one S atom on free-standing graphene with a single C vacancy; HSE06-D3(BJ) on r²SCAN+rVV10 geometries (remark: barely checked against measurements); lowest-energy-site energy relative to adsorption on the pristine layer -6.96 eV
lone cesium atom on a free-standing one-layer 1T-PtS2 membrane with one missing S atom in the top face; r²SCAN+rVV10 (remark: this method missed its lab check); energy change from an adatom on the pristine sheet to the most stable site -1.03 eV; relative energy of the pass-through transition state (zero: adatom on pristine sheet) 5.62 eV
one Na atom on suspended graphene with a C mono-vacancy under 2% tensile biaxial strain; rev-vdW-DF2 on r²SCAN+rVV10 geometries (remark: the same calculation in r2SCAN+rVV10 missed its lab check; the saddle is unconfirmed); relative energy of the pass-through transition state (zero: adatom on pristine sheet) 3.80 eV
one C atom on defective freestanding ML 1H-WS2 (single S vacancy in the top plane); r²SCAN+rVV10 (remark: r2SCAN+rVV10 missed the one such barrier measured; bonds of the sheet break open); ETS for crossing the sheet vs an adatom on the pristine sheet -0.04 eV